Computed values

- alpha-Al₂O₃ (R3̄c), Re incorporated on the Al sublattice (Re_Al), charge -1, spin 1/2, about C1 symmetry, nucleus: Al with 6 O at 1.85 to 2.00 Å, 3.55 Å from the atom with the most spin: DD-PBE0 on HSE06 geometries ²⁷Al quadrupolar coupling constant -5.46 MHz, net spin within the atom's Voronoi cell 0.004 electrons
- InAs (F4̄3m), under a constant hydrostatic tension of 2 GPa, in tension along [100], other stresses relaxed, stress and strain counted from the hydrostatic state: r²SCAN enthalpy change ΔH at a tensile strain of 30% 404.8 meV per atom, enthalpy change ΔH at a tensile strain of 32.5% 461.7 meV per atom, enthalpy change ΔH at a tensile strain of 35% 518.5 meV per atom, enthalpy change ΔH at a tensile strain of 37.5% 574.3 meV per atom, enthalpy change ΔH at a tensile strain of 40% 627.3 meV per atom
- amorphous InGaZnO4 of low density (4.75 g/cm³), O atom (neighbours Zn at 1.99 Å (which has 4 O), In at 2.03 Å (5 O), In at 2.08 Å (5 O)), defect-free, quenched sample 7, 1 eV broadening, energy scale calibrated to ZnO's measured peak: LAK with a full core hole on r²SCAN geometries (remark: such values missed their lab check; a learned potential made the glass) photon energy at which the O K-edge absorption cross section first reaches 0.25 Mb 531.05 eV, center of gravity of the O K-edge absorption from 528 to 548 eV 538.08 eV, O K-edge XANES peak energy (peak 1 of 3) 533.2 eV, E_peak (O K-edge XAS, 2nd of 3 peaks) 538.6 eV, E_peak (O K-edge absorption, peak 3 of 3) 544.1 eV
- unpassivated (110) face of rutile-structured TiO₂, ordered monolayer of the carboxylic acid C8H8O2 (R-COOH → RCOO* + H*, R = benzyl, H* on a surface anion), 5.23 molecules per nm², 2 per cell: BEEF-vdW on rev-vdW-DF2 geometries (remark: this kind of calculation missed its lab check; sensitive to the slab's thickness; such changes were mostly too negative; not every molecule is bonded to the surface; protons moved, so the layer isn't quite the equation's product) work function change upon coating (vacuum level shift, no band bending) -1.78 eV
- cobalt (0001) surface, bare before adsorption, with 14.3 × 10¹⁴ Cl atoms/cm² adsorbed, 0.63 nm² cell: rev-vdW-DF2//r²SCAN+rVV10 (remark: a rebuilt layer, which a real surface needn't reach; r2SCAN+rVV10 missed its lab check on level shifts) work function 6.57 eV, shift in work function (ΔΦ) caused by the surface modification 1.33 eV
- O substituting for N near the interface of SiO₂ on Si₃N₄, 0.5 Å into the amorphous Si3N4 from interface 2, at a site bonded to 3 Si: HSE (remark: one site in one model; this method missed its lab check) 0/-1 trap level above the valence band edge of amorphous SiO₂ 4.98 eV, separation between the amorphous SiO₂ conduction-band edge and the 0/-1 trap level, EC − Et 2.49 eV
- reaction NiCp(NO)* → Ni(Cp)* + NO* on Al/Ni-terminated NiAl(110) precovered with 10.7 H per nm², 0.94 nm² cell: harmonic transition-state theory on optB88-vdW//rev-vdW-DF2 (remark: the same calculation in rev-vdW-DF2 missed its lab check on clean surfaces' barriers; the layer rearranges into a higher form than its reference, and a lower one may exist; the barrier may be too high, as the path starts above the reactants' lowest state; may be too fast, as any rise to the separated fragments isn't counted) log10 k_fwd (s⁻¹) at 200 °C 3.2, log10 k_fwd (s⁻¹) at 300 °C 4.9, log10 k_fwd (s⁻¹) at 400 °C 6.1
- wurtzite GaN (P6₃mc), P–vacancy complex (P_N–Va_Ga), charge -3, Cs symmetry, local vibrational mode: the highest of 3, in a phonon gap: HSE06 at r²SCAN's lattice (remark: its lab check passed, but had no case like this) harmonic vibrational wavenumber 430 cm-1